First-principles data

With r2SCAN+rVV10, we obtain for rhombohedral sodium gold antimonide (Na5AuSb2) in R-3m, no. 166 a me* (∥ ab) of 0.47 m0 and an electron effective mass along [001] of 0.59 m0.

With r2SCAN+U+rVV10, we obtain for triclinic thallium strontium iron bromide (Tl2SrFeBr6) in P-1, no. 2 a conduction-band effective mass at 8° from [111] of 16 m0 and a conduction-band effective mass at 6° from [11−1] of 30 m0.

With r2SCAN+rVV10, we obtain for monoclinic potassium sodium ruthenium chloride (K2NaRuCl6) in C2/m, no. 12 an electron effective mass along b of 2.3 m0, an effective mass mn* for electrons 9° away from the a axis of 4.1 m0 and an electron mass 9° off the ab-plane normal of 16 m0.

With r2SCAN, we obtain for orthorhombic ZnTe2O5 in Pbcn, no. 60 an electron effective mass along [001] of 0.71 m0, an electron effective mass along b of 1.2 m0 and a me* along a of 2.6 m0.

With r2SCAN+U, we obtain for Ba3MnPu2O9 in P-3m1 a me* (∥ ab) of 21 m0.

Calculations on monoclinic Nb9O21(AsO4) in C2, no. 5 with r2SCAN yield an electron effective mass along b of 2.4 m0 and a me* perpendicular to that axis of 1.1 m0.

Calculations on monoclinic yttrium copper telluride (YCuTe2) in P2/m, no. 10 with r2SCAN+rVV10 yield an electron effective mass along [10−1] of 0.22 m0, a conduction-band effective mass at 5° from [101] of 0.36 m0 and an electron effective mass along b of 0.46 m0.

With r2SCAN+rVV10, we obtain for triclinic C22H14N2 in P-1, no. 2 a conduction-band effective mass at 13° from [111] of 1.2 m0, a me* at 13° from b of 2.4 m0 and a conduction-band effective mass at 16° from [10−1] of 4.5 m0.